Computed values

crystal; case; functional; remark; result
amorphous SiO2 with 4.1 Si-CH3 per nm²; "C atom (in C4F5; bonded to 2 F and C, and to C of the surface) of reacted hexafluorobutadiene (split into C5H3F5 (with CH3 from the slab, with no bond to the surface) and F (on Si)), coverage 0.69 per nm²"; r2SCAN ΔSCF on r2SCAN+rVV10 geometries; "not checked against measurements; one small patch, and a learned potential made the glass; other products may be lower"; "core-level C 1s binding-energy shift (relative to C bonded to 2 F and C in gaseous C4F6) -0.39 eV; initial-state part of the C 1s shift (relative to C bonded to 2 F and C in gaseous C4F6) -0.20 eV; final-state (screening) part of the C 1s shift (relative to C bonded to 2 F and C in gaseous C4F6) -0.19 eV"
am-Al2O3 with a surface OH concentration of 7.2 per nm²; "C atom (bonded to 3 H and N; one of 3 alike) of intact adsorbed NMe3, coverage 0.90 per nm²"; PBEsol ΔSCF on r2SCAN+rVV10 geometries; "not checked against measurements; one small patch, and a learned potential made the glass; the surface is metastable, as it has a lower form"; core-level C 1s binding-energy shift (relative to C bonded to 3 H and N in gaseous NMe3) -0.19 eV